Simulation summary

[BEEF-vdW] Y3GaO (Pm-3m): enthalpy of formation = -1.43 eV atom⁻¹